First-principles data

BaSrTi2O6 in Cm, point defect Sn_Ti (site 1 of 2), substitution level 1/6 by GGA-PBEsol → a-axis lattice constant 5.615 Å, lattice parameter b 5.612 Å, cell length c 7.977 Å, average bond length at the dopant site (6 nearest neighbors) 2.050 Å, relative change in mean atomic volume 1.980 %
MgZn7O8 in P3m1 by GGA-PBEsol → a-axis lattice constant 3.244 Å, cell length c 20.82 Å
wurtzite SnC in P63mc by GGA-PBEsol → a-axis lattice constant 3.553 Å, cell length c 5.818 Å
MnFe2Co in P4mm by r²SCAN → a-axis lattice constant 2.827 Å, cell length c 6.054 Å, ρ 7.740 g/cc, average nearest-neighbor distance 2.463 Å, mean separation ⟨d⟩ between cobalt and its 8 closest neighbors 2.459 Å
Mg2Zn2S3Te in Amm2, point defect Al_Zn, substitution level 1/8 by GGA-PBE → a-axis lattice constant 4.105 Å, lattice parameter b 8.178 Å, cell length c 11.54 Å, average bond length at the dopant site (4 nearest neighbors) 2.409 Å, relative change in mean atomic volume 1.034 %
TaC in P63mc by GGA-PBE → a-axis lattice constant 3.425 Å, cell length c 11.09 Å
Ge2Si5 in Imm2 by r²SCAN → a-axis lattice constant 3.888 Å, lattice parameter b 3.890 Å, cell length c 38.48 Å
CuPt-ordered Ga0.5Al0.5As, point defect Ge_As (next to 1 Al and 3 Ga), substitution level 1/14 by GGA-PBEsol → a-axis lattice constant 4.014 Å, cell length c 19.83 Å, average bond length at the dopant site (4 nearest neighbors) 2.442 Å, relative change in mean atomic volume 0.253 %
PbBi2ZrO6 in R3 by LDA → a-axis lattice constant 5.980 Å, cell length c 14.61 Å
ordered W0.5Mo0.5N in P-3m1 by GGA-PBEsol → a-axis lattice constant 2.827 Å, cell length c 5.696 Å
CuMg in Pm-3m, point defect Au_Mg, substitution level 1/16 by r²SCAN → a-axis lattice constant 3.108 Å, average bond length at the dopant site (8 nearest neighbors) 2.685 Å, relative change in mean atomic volume -0.811 %
TiHfGe2Si2 in F222 by GGA-PBEsol → a-axis lattice constant 4.979 Å, lattice parameter b 8.533 Å, cell length c 8.830 Å, ρ 7.573 g/cc, average nearest-neighbor distance 2.622 Å, mean separation ⟨d⟩ between hafnium and its 10 closest neighbors 2.775 Å
BaZnOS in Cmcm, point defect La_Ba, substitution level 1/8 by r²SCAN → a-axis lattice constant 3.997 Å, lattice parameter b 12.69 Å, cell length c 6.071 Å, average bond length at the dopant site (4 nearest neighbors) 2.550 Å, relative change in mean atomic volume -1.461 %
ordered Mg0.5Hg0.5S in R3m by LDA → a-axis lattice constant 4.063 Å, cell length c 19.58 Å, ρ 5.144 g/cc, average nearest-neighbor distance 2.452 Å, minimum nearest-neighbour distance 2.426 Å
InGa3AlAs5 in Cm by GGA-PBE → a-axis lattice constant 7.140 Å, lattice parameter b 4.125 Å, cell length c 17.02 Å
AgCuAl2 in P-6m2, point defect In_Ag, with 11.1% indium by GGA-PBEsol → a-axis lattice constant 2.881 Å, cell length c 8.386 Å, average bond length at the dopant site (12 nearest neighbors) 2.908 Å, relative change in mean atomic volume 2.185 %